{"formula": "Cd1 Ge1 K2 Se4", "sg": "I-4, #82", "xc": "PET-MAD-S 1.6 (machine-learned potential)", "lowest optical phonon at the zone centre (negative if imaginary) [cm⁻¹]": 36.81}
{"formula": "intermetallic Pd3Co7", "sg": "C2/m, #12", "xc": "PET-OMat-S (machine-learned potential)", "lowest optical phonon at the zone centre (negative if imaginary) [cm⁻¹]": 95.03}
{"formula": "Ge4 Hf4 Mo1 Ta1 Zr2", "sg": "I4mm, #107", "xc": "DFT (PBEsol)", "lowest optical phonon at the zone centre (negative if imaginary) [cm⁻¹]": 42.66}
{"formula": "WRuCoAl", "sg": "Pmmm", "xc": "HSEsol", "lowest optical phonon at the zone centre (negative if imaginary) [cm⁻¹]": 141.7}